DFT results

MnZnSi2O6 in No. 15, (1 1 0)-oriented surface, terminated by O over Mn; r²SCAN+U; outward relaxation of surface O atoms relative to the slab center: 0.04 Å
Mg(NH3)(H5BN)2 in P21/c, (001) surface, ending in N (out of NH) over half a plane of H, H (out of NH) and HB; r²SCAN+rVV10; outward relaxation of surface N atoms relative to the slab center: 0.13 Å
AlAuS2 in No. 194, (11-20)-oriented surface, terminated by AlAuS2 over AlAuS2; r²SCAN; outward relaxation of surface Au atoms relative to the slab center: -0.15 Å; outward relaxation of surface S atoms relative to the slab center: 0.15 Å; outward relaxation of surface Al atoms relative to the slab center: -0.37 Å
Co3Si in No. 194, (10-11)-oriented surface, terminated by CoSi over 2 Co; r²SCAN; outward relaxation of surface Co atoms relative to the slab center: -0.11 Å; outward relaxation of surface Si atoms relative to the slab center: -0.08 Å